Computed values

Task: estimate the HSE06 hybrid DFT result for rhombohedral Sc₂OH₄ (R3m, No. 160).
Answer: theoretical band gap 0.55 eV